With PBE0-D3(BJ)//ωB97X-D3(BJ), we obtain for the gas-phase dissociative ionization e⁻ + Hf(MeCp)2 → Hf(MeCp) + MeCp⁺ + 2 e⁻ (remark: not checked against measurements; a ground state's spin is unsure) a thermochemical threshold energy at 0 K of 12.46 eV. Calculations on a Cd substitutional (Cd_Si) in diamond cubic silicon (charge 0, spin 1, about C3v symmetry, nucleus: Si with 4 Si at 2.31 to 2.36 Å, 2.31 Å from the atom with the most spin, mean of 3 alike) with r2SCAN on HSE06 geometries (remark: the ground state is unsure) yield a net spin on the atom (in its Voronoi cell) of 0.009 electrons. With DD-RSH-CAM, we obtain for Li at an interstitial site (Liᵢ) in t-zirconium oxide (remark: a lower state may be missing; this method missed its lab check on levels) a zero phonon line (hole capture at charge 0) of 6.28 eV, a relaxation energy (hole capture at charge 0) of 1.00 eV, a mean phonon energy (hole capture at charge 0) of 70 meV, a lower bound on the Huang Rhys factor (hole capture at charge 0) of 14.3, a classical barrier to nonradiative capture (hole capture at charge 0) of 6.99 eV and an emission peak if radiative (hole capture at charge 0) of 5.29 eV. With ωB97M-V/SMD//B3LYP-D4, we obtain for Ge-Si bond oxidation by H₂O₂ + H₃O⁺ (aqueous, Ge(SiH₃)(OH)₂-SiH₃ cluster as a model for SiGe) (3 further explicit waters, etchant at 1 mol/L, its parts already together, multistep oxidation) (remark: this method missed its lab check) a Gibbs energy of the reactant complex relative to the separated reactants (25 °C) of 5.6 kJ/mol, a Gibbs energy of the first intermediate relative to the separated reactants (with the bond whole, 25 °C) of 70.4 kJ/mol, a Gibbs energy of the second transition state relative to the separated reactants (Ge-Si breaks, 25 °C) of 82.9 kJ/mol, a Gibbs energy of the second intermediate relative to the separated reactants (with the bond broken and nothing in its place, 25 °C) of -1.4 kJ/mol, a Gibbs energy of the third transition state relative to the separated reactants (Ge-O forms, O-O breaks and 2 H transfers, 25 °C) of 58.4 kJ/mol and a Gibbs energy of the product complex relative to the separated reactants (25 °C) of -452.0 kJ/mol. With DD-r2SCAN, we obtain for the O–O complex (Oᵢ–Oᵢ) in beta-silicon nitride (in its lowest form at each charge) (remark: not checked against measurements) a relaxation volume (charge -1, Fermi level at the valence band top) of 11.6 Å³ and a relaxation volume (charge -1, Fermi level at the conduction band bottom) of 9.3 Å³. Calculations on gaseous InH3(C2H4) (name: (ethylene)trihydridoindium) with ωB97M-V//ωB97X-D3(BJ) (remark: not checked against measurements) yield a vertical ionization energy of 10.06 eV, an adiabatic ionization energy (the cation is rearranged) of 7.54 eV, an adiabatic electron affinity of 0.46 eV and an anion vertical detachment energy of 1.75 eV. Calculations on the dissociation of TiBr₂* into TiBr* and Br* on the Si-terminated TiSi(210) surface (lattice parameters b < c < a) with rev-vdW-DF2 (remark: this method missed its lab check; the saddle has no imaginary mode on a rigid slab; the top lies below the separated reactants or products) yield an activation barrier from the adsorbed reactant of 1.03 eV. With r2SCAN+rVV10, we obtain for the initially bare amorphous InGaZnO₄ surface after substitution of 2 F for each of 1.7 O atoms per nm² (1.16 nm² cell) (remark: one patch of a glass that a learned potential made) a number of broken back bonds in the cell of 0.0. Calculations on a near-interface V_N in a pseudomorphic Al₀.₂₅Ga₀.₇₅N/GaN(0001) heterostructure (1.6 Å into the GaN from interface 1, the Ga face, (0001), of GaN against Al0.25Ga0.75N, at a site bonded to 4 Ga) with HSE (remark: one site in one model) yield a net spin moment (charge state +2) of 1 μB, a shortest distance across the vacancy, Ga-Ga (charge state +2) of 3.51 Å and a largest Hirshfeld spin of one atom, on Ga (charge state +2) of 0.15 μB. Calculations on nickel at a Σ5 coincidence-site-lattice symmetric tilt boundary in fcc Cu, (310) plane and [001] tilt axis (substituting for Cu, 4.95 solute atoms per nm²) with PBEsol + Landauer transport (remark: the same calculation in r2SCAN missed its lab check on pure metals' clean boundaries; the solute hardly binds there; the solute's site lies off the boundary plane) yield a specific resistance added to the clean boundary's of 0.093 fΩ m², a specific resistance of 0.245 fΩ m², a mean electron reflection probability of 22.0 % and a Landauer conductance per area of 0.8957 ×10¹⁵ S/m². With r2SCAN+rVV10, we obtain for Pt(MeCp)Me3 adsorbed on hydroxylated wurtzite ZnO(10-10), with 3.0 terminal OH, 3.0 bridging OH and 3.0 H2O per nm² (coverage 0.75 per nm², intact) a deformation energy of the surface of 0.02 eV, a deformation energy of the adsorbate of 0.01 eV, an interaction energy of the deformed adsorbate and surface of -0.76 eV and a nonlocal dispersion term of the adsorption energy of -0.47 eV. Calculations on NH* + * → H* + N* on Mo(321), with * a surface site with r2SCAN+rVV10//rev-vdW-DF2 (remark: the same calculation in rev-vdW-DF2 missed its lab check) yield an activation barrier from the adsorbed reactant of 1.05 eV. With r²SCAN, we obtain for a Zn atom (bonded to 4 O; to 5 O without the defect; 2.79 Å from the defect) at interstitial H (charge -1; as H on metal; nearest metals In at 1.8 Å, Ga at 2.3 Å, Ga at 2.7 Å, Zn at 2.8 Å and Zn at 3.0 Å) in amorphous In-Ga-Zn oxide (In:Ga:Zn = 4:2:3) (remark: such values missed their lab check; a learned potential made the glass; usually not the lowest form at this charge) a quadrupole coupling C_Q of ⁶⁷Zn of 36.1 MHz and a field-gradient asymmetry η of 0.06. With ωB97M-V/C-PCM//B3LYP-D4, we obtain for W–O bond cleavage in WO₂(OH)-OWO₂OH (WO₃ cluster model) by two HF molecules in aqueous solution (3 further explicit waters, etchant at 1 mol/L, its parts already together, a path on which the metal first binds the new group) (remark: this method missed its lab check; the change with temperature is unreliable; rough, as its top isn't a saddle; the metal has fewer neighbors than in many solids, so may react far more easily than its film; the metal may hold too few waters; ωB97M-V's barriers on metals are below measured ones; forms with a further bridge, which can be much lower, were left out) a log10 of the Eyring rate per bond in s⁻¹ (80 °C, 1 mol/L of preassociated etchant) of 5.8. With B3LYP-D4/C-PCM, we obtain for the scission of the boron–fluorine bond of the anion [B(OH)₂F-F]⁻ by aqueous OH⁻ (3 further explicit waters, etchant at 1 mol/L, dissociative path) (remark: this method missed its lab check; continuum solvation is poor at so high a charge) a Gibbs energy rise at 25 °C (between the two points that set ωB97M-V's barrier) of 68.5 kJ/mol. With HSE, we obtain for monoclinic Ca₆Cu₂Sn₇ (C2/m) (r2SCAN structure, axes b < c < a) a product ρλ of resistivity and mean free path (constant mean free path, from the conductivity's mean over directions) of 29.0 ×10⁻¹⁶ Ω m². With rev-vdW-DF2, we obtain for the surface reaction H₂_ads + O_ads → OH_ads + H_ads on Ru(101̄1) (remark: this method missed its lab check) an activation barrier from the separately adsorbed reactants of 1.03 eV. Calculations on gaseous C2F5 (name: pentafluoroethyl radical) with B2GP-PLYP-D3(BJ)//ωB97X-D3(BJ) (remark: not checked against measurements) yield a vertical ionization energy of 10.73 eV, a vertical electron affinity of 0.68 eV and an anion vertical detachment energy of 2.86 eV. Calculations on the vacancy–N complex (V_O–N_O) in monoclinic HZO (Pc) (polar orthorhombic phase, Hf and Zr in alternate (001) planes, charge 0, spin 1/2, on the O site with 1 Hf and 2 Zr at a mean 2.11 Å and the O site with 2 Hf and 2 Zr at a mean 2.19 Å, about C1 symmetry, nucleus: N with 2 Zr at 2.07 to 2.23 Å and 2 Hf at 2.13 to 2.15 Å, part of the defect, 4.47 Å from the atom with the most spin) with DD-PBE0 on HSE06 geometries (remark: the sign means little, as η is near 1) yield a quadrupole coupling eQVzz/h of ¹⁴N of -0.66 MHz. With rev-vdW-DF2, we obtain for Ti(N(CH3)2)Cl adsorbed on N/Ti-terminated TiN(100) a net Bader charge on the adsorbate of -0.11 e, a work function change on adsorption (one adsorbate per 1.07 nm²) of 0.18 eV and a highest harmonic wavenumber of the adsorbate of 3013 cm-1. With scalar-relativistic ωB97M-V, we obtain for the Ar + As system (two neutral atoms in free space) (lowest electronic state found, relative to the separate atoms) (remark: not checked against measurements) an interaction energy (0.2 Å apart) of 11018.9 eV, an interaction energy (0.25 Å apart) of 6746.7 eV, an interaction energy (0.3 Å apart) of 4368.0 eV, an interaction energy (0.35 Å apart) of 2984.4 eV, an interaction energy (0.4 Å apart) of 2138.3 eV and an interaction energy (0.45 Å apart) of 1577.5 eV. With B2GP-PLYP-D3(BJ)//ωB97X-D3(BJ), we obtain for gaseous Ti(NMe2)3⁻ (triplet, anion of: tris(dimethylamido)titanium) (remark: the singlet is spin-contaminated, so the true gap may differ much; a ground state's spin is unsure) an electronic energy of the singlet relative to the triplet of 0.21 eV. Calculations on a Ca dopant on a Sn site (Ca_Sn) in tetragonal rutile stannic oxide (in the growth that favours it most, with chemical potentials relative to the elements of -5.77 eV for Ca and -3.41 eV for Sn) with r2SCAN with HSE06 band edges + a polaron self-interaction correction (remark: not checked against measurements) yield a formation energy with Fermi level at valence band top (charge -1) of 5.71 eV and a formation energy with Fermi level in mid gap of 4.28 eV. With ωB97M-V//ωB97X-D3(BJ), we obtain for e + IrOBr → Br + IrO+ + 2e (dissociative ionization, gas phase) (remark: not checked against measurements) a thermochemical threshold energy at 0 K of 12.67 eV.